DFT results

HCHO* → HCO* + H* on Mo(110) precovered with 1.8 CH2CHCHCH2/nm², 1.12 nm² surface supercell | rev-vdW-DF2 (remark: this method missed its lab check on clean surfaces' barriers; the layer has a lower arrangement that the search missed; any barrier to entering the layer is left out) | apparent activation energy relative to the gas-phase reactant: -2.04 eV